Calculated properties

We ran r2SCAN ΔSCF on r2SCAN+rVV10 geometries on an O atom (bonded to 3 Ru of the surface; one of 3 alike) of reacted O3 (split into 3 × O (on Ru)) on uncovered (0001) face of ruthenium (coverage 0.99 per nm²) (remark: other products may be lower) and found that its core-level O 1s binding energy (from the Fermi level, calibrated to one measured line) is 530.14 eV.

We ran r2SCAN+rVV10 on a surface O atom (bonded to 5 Al; 2.2 Å below the adsorbate-free surface's top heavy atom; one of 2 alike) beside reacted GaMe3 (split into CH3Ga (on O) and 2 × CH3 (on Al)) on Al2O3(0001) (α phase, clean surface) (coverage 0.73 per nm²) (remark: other products may be lower) and found that its shortest bond length O-Al is 1.87 Å and its longest bond length O-Al is 2.11 Å.

When an O atom (bonded to 2 In and 1 Zn; 3.49 Å from the defect) at an O vacancy holding two H (charge +2; as one H on metal and a hydroxyl; the missing O was bonded to 3 In and 1 Ga; nearest metals Ga at 1.8 Å, In at 2.3 Å, In at 2.3 Å, In at 2.3 Å and In at 3.5 Å) in amorphous indium gallium zinc oxide with an atomic ratio of In:Ga:Zn = 5:1:3 is calculated with HSE06 on r2SCAN geometries (remark: such values missed their lab check; a learned potential made the glass), the quadrupole coupling C_Q of ¹⁷O is 2.51 MHz.

When gaseous RuFCl2 (name: dichlorofluororuthenium) is calculated with r2SCAN-D4//ωB97X-D3(BJ) (remark: not checked against measurements), the vertical ionization energy is 9.63 eV, the vertical electron affinity is 2.54 eV, the adiabatic electron affinity is 3.12 eV and the anion vertical detachment energy is 3.74 eV.

Experimentally, CoSi (P213) has a work function of 4.87 eV (polycrystal). When the (310) surface of CoSi (space group P213) (outer planes as cut: Co/Si/Co/Co at depths of 0.0/0.3/0.4/0.5 Å) is calculated with rev-vdW-DF2 (remark: not checked against measurements), the work function is 4.68 eV.

We ran DFT (r2SCAN) on a Zn atom (bonded to 4 O; 3.79 Å from the defect) at an O vacancy (charge +2; the missing O was bonded to 3 Ga; nearest metals Ga at 1.7 Å, Ga at 2.1 Å, Ga at 2.7 Å, Ga at 2.7 Å and In at 3.3 Å) in amorphous InGaZnO4 (cooled at 3 K/ps) (remark: such values missed their lab check; a learned potential made the glass; includes a lasting rearrangement of the glass) and found that its quadrupole coupling C_Q of ⁶⁷Zn is 14.1 MHz and its field-gradient asymmetry η is 0.58.

We ran ωB97M-V//ωB97X-D3(BJ) on the gas-phase ion-pair formation e⁻ + SiH(OH)2 → SiH(OH)⁺ + OH⁻ + e⁻ (remark: not checked against measurements) and found that its thermochemical threshold energy at 0 K is 10.80 eV.

When the gas-phase dissociative ionization e⁻ + MoCp(CO)2(NO) → MoCp(CO)2⁺ + NO + 2 e⁻ is calculated with r2SCAN-D4//ωB97X-D3(BJ) (remark: not checked against measurements; a ground state's spin is unsure), the thermochemical threshold energy at 0 K is 10.80 eV.